| Formula | Symmetry | System | Method | Remark | Result |
|---|---|---|---|---|---|
| MgSc2Si2 | P4/mbm | Y substituting for Sc, 1 in 12 | HISS | - | density of electronic states g(E) within roughly 0.4 eV on either side of the Fermi level 0.244 states/eV per atom |
| Fe2P-type GePt₂ | - | - | DFT (r2SCAN) | - | density of electronic states g(E) within roughly 0.4 eV on either side of the Fermi level 0.247 states/eV per atom |
| Ag₃La₅ | #123 | Hf-for-La substitution (next to 8 Ag and 6 La), sublattice concentration 1/20 | DFT (r2SCAN) | - | density of electronic states g(E) within roughly 0.4 eV on either side of the Fermi level 1.131 states/eV per atom |
| Pt₂Se₈SnTi | #156 | neutral Ti antisite on the Pt site (site 1 of 2), 36-atom supercell | r²SCAN+D3(BJ) | - | density of electronic states g(E) within roughly 0.4 eV on either side of the Fermi level 0.237 states/eV per atom |
| In₆MgZr | #123 | Ag-for-Mg substitution, sublattice concentration 1/4 | DFT (r2SCAN) | - | density of electronic states g(E) within roughly 0.4 eV on either side of the Fermi level 0.439 states/eV per atom |
| AlCa₂Rh₄Si₃ | #115 | - | DFT (PBEsol) | - | density of electronic states g(E) within roughly 0.4 eV on either side of the Fermi level 0.428 states/eV per atom |
| GeInPt₅ | #123 | Cu-for-Pt substitution (12-fold site), sublattice concentration 1/20 | HISS | - | density of electronic states g(E) within roughly 0.4 eV on either side of the Fermi level 0.244 states/eV per atom |
| Al₄Ba₂CuGa₃ | #21 | - | DFT (PBEsol) | - | density of electronic states g(E) within roughly 0.4 eV on either side of the Fermi level 0.364 states/eV per atom |
| Cr₂Ti | #227 | - | BLYP | - | density of electronic states g(E) within roughly 0.4 eV on either side of the Fermi level 0.745 states/eV per atom |
| Ba₃Cr₂O₈ | #166 | - | r²SCAN+rVV10 | doubtful: the cells may differ in a second way, such as a distortion that only some of them made, so their differences needn't come from the stated change | density of electronic states g(E) within roughly 0.4 eV on either side of the Fermi level 0.397 states/eV per atom |
| BiSb₂Te₄ | #166 | neutral Sb antisite on the Te site (3-fold site), 28-atom supercell | rev-vdW-DF2 | doubtful | density of electronic states g(E) within roughly 0.4 eV on either side of the Fermi level 0.404 states/eV per atom |
| Sb₃Y₄ | #220 | Si-for-Sb substitution, sublattice concentration 1/12 | DFT (r2SCAN) | - | density of electronic states g(E) within roughly 0.4 eV on either side of the Fermi level 0.859 states/eV per atom |
| CaInZn | #157 | Ga-for-Zn substitution, sublattice concentration 1/9 | DFT-LDA | - | density of electronic states g(E) within roughly 0.4 eV on either side of the Fermi level 0.550 states/eV per atom |
| Pt₃Ti₅ | #65 | - | DFT (PBEsol) | - | density of electronic states g(E) within roughly 0.4 eV on either side of the Fermi level 1.267 states/eV per atom |
| Hf2GaC | P63/mmc | - | optB88-vdW | - | density of electronic states g(E) within roughly 0.4 eV on either side of the Fermi level 0.316 states/eV per atom |
| CGaTiZr₂ | #63 | - | AM05 | - | density of electronic states g(E) within roughly 0.4 eV on either side of the Fermi level 0.764 states/eV per atom |
| Co₂Sc₅Te | #69 | - | vdW-DF2 | - | density of electronic states g(E) within roughly 0.4 eV on either side of the Fermi level 1.036 states/eV per atom |
| CoPd₇ | #225 | neutral H interstitial, 32-atom supercell | DFT (PBEsol) | - | density of electronic states g(E) within roughly 0.4 eV on either side of the Fermi level 1.402 states/eV per atom; spin polarisation in the vicinity of the Fermi level -40.16 %; total magnetization of the cell 18.16 Bohr magnetons; highest spin magnetic moment among all atomic sites 2.192 Bohr magnetons |
| Nb5Si3 | P63/mcm | Pt substituting for Si, 16.7% Pt | BLYP | - | density of electronic states g(E) within roughly 0.4 eV on either side of the Fermi level 0.707 states/eV per atom |
| Pd₅ScTe | #123 | neutral C interstitial, 28-atom supercell | DFT (PBEsol) | - | density of electronic states g(E) within roughly 0.4 eV on either side of the Fermi level 0.448 states/eV per atom |
| Hf2CuAs4 | P-4m2 | - | r²SCAN+rVV10 | - | density of electronic states g(E) within roughly 0.4 eV on either side of the Fermi level 0.205 states/eV per atom |
| Cd₂Ga₆InSr₃Zn₃ | #5 | - | DFT (r2SCAN) | - | density of electronic states g(E) within roughly 0.4 eV on either side of the Fermi level 0.317 states/eV per atom |
| Mg2Pt3Pd8 | P-1 | - | BEEF-vdW | - | density of electronic states g(E) within roughly 0.4 eV on either side of the Fermi level 1.083 states/eV per atom |
| cubic Al₃Ti | - | Ir-for-Ti substitution, 25% Ir doping | OFR2 | - | density of electronic states g(E) within roughly 0.4 eV on either side of the Fermi level 0.440 states/eV per atom |
| Ir₂SnU₂ | #127 | - | DFT-LDA | - | density of electronic states g(E) within roughly 0.4 eV on either side of the Fermi level 2.284 states/eV per atom; spin polarisation in the vicinity of the Fermi level 35.62 %; highest spin magnetic moment among all atomic sites 0.813 Bohr magnetons |
| H₆LiMnTl₂ | #164 | - | r²SCAN+SOC | - | density of electronic states g(E) within roughly 0.4 eV on either side of the Fermi level 0.148 states/eV per atom; highest spin magnetic moment among all atomic sites 2.126 Bohr magnetons; max. abs. orbital moment on a single atom 0.018 Bohr magnetons |
| Se₁₀Sn₄Ta | #164 | Nb-for-Sn substitution (site 2 of 2), sublattice concentration 1/12 | optPBE-vdW | - | density of electronic states g(E) within roughly 0.4 eV on either side of the Fermi level 0.234 states/eV per atom |
| GaInPt₄Y₂ | #164 | - | DFT (PBEsol) | - | density of electronic states g(E) within roughly 0.4 eV on either side of the Fermi level 0.483 states/eV per atom; G_H 41.60 GPa; Young's modulus E in the Hill approximation 113.7 GPa; c11 202.1 GPa; c12 141.9 GPa; c13 100.7 GPa |
| Hf₂S | #194 | Mg-for-Hf substitution, sublattice concentration 1/16 | DFT (PBEsol) | - | density of electronic states g(E) within roughly 0.4 eV on either side of the Fermi level 0.396 states/eV per atom |
| V2Ir9Zn | P4/mmm | Ga substituting for Zn, 1 in 4 | HISS | - | density of electronic states g(E) within roughly 0.4 eV on either side of the Fermi level 0.477 states/eV per atom |
| Ni3AgCu2Sn2 | P-4m2 | neutral Ag-on-Cu antisite, 32-atom cell | DFT (PBEsol) | - | density of electronic states g(E) within roughly 0.4 eV on either side of the Fermi level 0.511 states/eV per atom |
| CHfSZr | #186 | I-for-S substitution, sublattice concentration 1/8 | r²SCAN+SOC | doubtful | density of electronic states g(E) within roughly 0.4 eV on either side of the Fermi level 0.252 states/eV per atom |